Computed values

r2SCAN+rVV10 predicts that Pb2AcK (space group Fm-3m) has a density of 8.09 g/cm³, an energy above competing phases of 157 meV/atom, a cohesive energy of 3.12 eV/atom and a states at Fermi level of 0.58 per eV per atom.

PBEsol predicts that HfO2: polar orthorhombic HfO2 with 1 N, 1 Zr and 3 H added, and 1 Hf and 1 O removed, in charge state +2, structure d9c006 has an energy from the start of -0.05 eV.

r2SCAN predicts that 10^19.15 cm⁻³ Ga-doped Si after growth at 960 °C in 10^−3.5 bar of hydrogen followed by an anneal at 400 °C (remark: in holes, at the solubility limit) has a log10 of the doping limit per cm³ of 20.19.

r2SCAN+rVV10 gives the (103) surface of Hf2Pd (space group I4/mmm) a work function of 4.14 eV.

r2SCAN predicts that Ga-doped Ge with a doping level of 10^19.45 cm⁻³ and a growth temperature of 700 °C (remark: in holes, at the solubility limit) has a log10 of the doping limit per cm³ of 20.82.

DFT (r2SCAN) gives GaF3 (space group R-3c) a density of 4.56 g/cm³, an energy above competing phases of -1028 meV/atom and a cohesive energy of 4.27 eV/atom. In the lab, GaF3 (R-3c) shows a density of 4.47 g/cm³ (298 K) and a cohesive energy of 4.35 eV per atom (heats of formation).

r2SCAN+rVV10 predicts that NbInMg2O6 (space group P-1) has a volume of 11.6 Å³/atom.

DFT (r2SCAN) gives Sc5AuNa6O12 (space group C2/m) a formation energy of -2.68 eV/atom.

B3LYP-D3(BJ) gives methyl dimethylthioborinate at a temperature of 450 °C a saddle energy on oxide of 0.42 eV and a reaction energy on oxide of -0.55 eV.

DFT (r2SCAN) predicts that a (112) slab of Ca5Si3 (space group I4/mcm) has a surface energy of 0.78 J/m2.

DFT (r2SCAN) gives MoTeO6 (space group R-3) a volume of 12.1 Å³/atom.

DFT (r2SCAN) gives AgPtBa2 (space group P-3m1) a formation energy of -0.57 eV/atom.

PBE-D3 predicts that B(CF3)Cl2 reacting at 100°C has a saddle energy on oxide of -0.03 eV, a reaction energy on oxide of -0.62 eV and a log10 of the selectivity for oxide of -4.66.

r2SCAN, with faces that a learned potential relaxed and DFT didn't predicts that indium antimonate (space group I4_1md) has a formation energy of a 5 nm particle, from slabs that a learned potential relaxed and DFT didn't of -1.531 eV per atom.

r2SCAN predicts that 4H-SiC, doped with 10^17.5 cm⁻³ Al, grown at 1200 °C with anion share 1 has a log10 of the holes per cm³ of 17.09, a log10 of the solubility per cm³ of 19.35 and a supersaturation of -1.04 eV.

DFT (r2SCAN) gives GaN: GaN with 3 F added and 1 Ga removed, in charge state +1, structure ad4c2d an energy from the start of 0.30 eV.